Calculated properties

* IrOsSiP₇ (space group P2₁): DD-r2SCANH with spin-orbit coupling excess of the least direct gap over the band gap by DD-r2SCANH 0.04 eV
* AsS₃ (space group P1): r2SCAN+rVV10 exfoliation energy 11.6 meV/Å²
* ordered ZnTe₀.₂₅S₀.₇₅ (space group R3m): r2SCAN meta-GGA net magnetic moment 0.00 μB per atom
* Ho₃AcO₁₂H₁₂ (space group Cm): r2SCAN meta-GGA formation energy -2.09 eV per atom